{"formula": "2H-MoTe2 (P63/mmc) with a substitutional Tc_Mo density of 5.4×10²⁰ cm⁻³ (4.17% of the Mo sublattice)", "case": "bulk layered, fixed cell of the undoped crystal (r2SCAN+rVV10), periodic neutral dopants, C2v site, SOC excluded", "xc": "LAK on r2SCAN+rVV10 geometries", "remark": "not checked against measurements", "calculated band gap of the undoped host [eV]": 0.941}
{"formula": "3C-SiC (F-43m) with V on 6.25% of the Si sites (3.0×10²¹ cm⁻³)", "case": "periodic array of neutral dopants, at the undoped r2SCAN lattice, site symmetry -42m, no spin-orbit coupling", "xc": "LAK on r2SCAN geometries", "remark": "not checked against measurements", "calculated band gap of the undoped host [eV]": 2.134}
{"formula": "3C-SiC:Mg (F-43m, 1.56% of Si sites, [Mg] = 7.6×10²⁰ cm⁻³)", "case": "periodically repeated neutral dopants, lattice constants fixed at the undoped r2SCAN values, no SOC", "xc": "DFT-r2SCAN", "remark": "not checked against measurements", "calculated band gap of the undoped host [eV]": 1.720}
{"formula": "hexagonal WSe2 (2H, P63/mmc) with 12.5% V occupancy of the W site (2.0×10²¹ V atoms/cm³)", "case": "non-SOC calculation, bulk layered phase, ordered array of charge-neutral dopants, undoped lattice constants from r2SCAN+rVV10", "xc": "HSE06 on r2SCAN+rVV10 geometries", "remark": "not checked against measurements", "calculated band gap of the undoped host [eV]": 1.496, "calculated gap between the doped cell's filled and empty bands (at the sampled k-points) [eV]": 0.246}